## germanium-I, substitutional Co (Co_Ge), at the measured lattice, charge -2, spin 3/2, about Td symmetry, nucleus: Co with 4 Ge at 2.35 to 2.36 Å, part of the defect and with the most spin
r²SCAN on HSE06 geometries results
remark: transition-metal guests' couplings missed their lab check; the orbital term is left out, and may be large; in a test radical the isotropic part was over 25% off the all-electron value
isotropic ⁵⁹Co hyperfine coupling a: -33.8 MHz
axial ⁵⁹Co hyperfine coupling b (A∥ = a + 2b): 0.00 MHz

## sinoite (disilicon dinitride oxide), Co dopant on a Si site (Co_Si), charge 0, spin 5/2, about C1 symmetry, nucleus: Co with 1 O at 1.78 Å and 3 N at 1.81 to 1.84 Å, part of the defect and with the most spin
DD-PBE0 on HSE06 geometries results
remark: transition-metal guests' couplings missed their lab check; the orbital term is left out, and may be large
isotropic ⁵⁹Co hyperfine coupling a: -143 MHz
axial ⁵⁹Co hyperfine coupling b (A∥ = a + 2b): -7.46 MHz

## HfZrO4 (hafnium zirconate) (Pc), Co dopant on a Hf site (Co_Hf), polar orthorhombic phase, Hf and Zr in alternate (001) planes, charge -2, spin 3/2, about C1 symmetry, nucleus: Co with 6 O at 2.08 to 2.28 Å, part of the defect and with the most spin
PBEsol on HSE06 geometries results
remark: transition-metal guests' couplings missed their lab check; the orbital term is left out, and may be large
isotropic ⁵⁹Co hyperfine coupling a: -136 MHz
axial ⁵⁹Co hyperfine coupling b (A∥ = a + 2b): -13.1 MHz